Calculated properties

CrGeO4 (Cmmm) was studied in r2SCAN+U, where its volume per atom equals 9.5 Å^3/atom.
Ag16Cd7Ge8TaTe8Se24 (Cm) was studied in r2SCAN+rVV10, where its volume per atom equals 27.3 Å^3/atom.
Interstitial Na in GdInO3 (P63cm) was studied in r2SCAN, where its volume change on inserting one Na atom equals 11.8 Å^3 and its change in total magnetic moment of the cell on adding one Na atom equals 0.03 μ_B.
Within r2SCAN, Pr2Ni2Cd (Cmmm) (remark: 4f levels left out) is found to have a computed band gap Eg of 0.00 eV.
ScFeGa5 (P4/mmm) was studied in r2SCAN, where its net magnetic moment μ equals 0.00 μB/atom.
Within r2SCAN, the (20-25) surface of Zr2MnFe3 (R-3m) is found to have an E_surf of 2.44 J/m².
A neutral Br vacancy in Ag2AuBr6 (P21/c) was studied in r2SCAN+rVV10, where its change in total supercell magnetisation on introducing a vacancy equals 0.00 μ_B.
Mg2SeS (R-3m) was studied in r2SCAN, where its shear modulus μ equals 52 GPa and its elastic modulus equals 126 GPa.
Ta4NbGe3 (I4/mcm) was studied in r2SCAN, where its mean energy for a set of vacant lattice sites equals 1.45 eV.
Within r2SCAN, the (510) face of Pr3Ni6Si2 (Im-3m) (without spin polarization) is found to have an E_surf of 1.40 J/m².
The (10-11) face of Ta6Ga5 (P63/mmc) was studied in the study of adsorption in BEEF-vdW (on RPBE's structures), where its BEEF-vdW ensemble spread of the H* binding energy equals 0.07 eV.
Within r2SCAN, VCo (Cmmm) (without spin polarization) is found to have a formation energy of -0.01 eV per atom.
Ba15MnO4F24 (Cm) was studied in PBE0, where its calculated density equals 4.74 g/cm^3 and its energy relative to competing phases equals 71 meV atom⁻¹.
Zr4BN3 (R-3m) was studied in r2SCAN, where its formation energy equals -1.60 eV per atom.
NaInSe2 (R-3m) was studied in HSE06, where its formation energy equals -0.93 eV per atom.
BiNi2InO6 (R3) was studied in r2SCAN+rVV10, where its formation energy equals -1.33 eV per atom.
Within r2SCAN, the (010) face of Y8As4S3 (C2/m) is found to have an E_surf of 0.72 J/m².
Within a search for surface states (r2SCAN), MgZnO2 (Pna21) (face: (1 2 0)) is found to have a computed portion of the bandgap spanned by surface states of 0.41 eV, a computed band gap narrowing due to occupied surface states of 0.41 eV and a computed extent of unoccupied surface states into the band gap of 0.00 eV.
Neutral V_Fe in Fe5Ir4 (I4/mmm) was studied in r2SCAN, where its change in total supercell magnetisation on introducing a vacancy equals 2.08 μ_B.
Within r2SCAN, Ti36Be (P-3m1) (without spin polarization) is found to have a formation energy of 0.07 eV per atom.
Ti8N5 (P-4m2) was studied in r2SCAN+rVV10, where its elongation of the equilibrium crystal shape equals 1.02, its flatness of the minimum-surface-energy crystal shape equals 1, its Wulff area fraction of the main facet family equals 62 %, its weighted surface energy of the Wulff shape equals 2.121 J/m² and its 5 nm particle formation energy equals -1.420 eV per atom.
La3CoGe3 (C2/m) was studied in r2SCAN, where its calculated density equals 6.72 g/cm^3, its energy relative to competing phases equals 58 meV atom⁻¹, its cohesive energy equals 4.78 eV per atom and its DOS(EF) equals 0.54 per eV per atom.
Th2Ir4Ga3 (Cmce) was studied in r2SCAN, where its K0 equals 172 GPa.
Within r2SCAN+rVV10, Ba4Mg3Al5 (P63/mmc) (remark: with most of the surface rearranged) is found to have a {0001} Wulff area fraction of 11.7 %.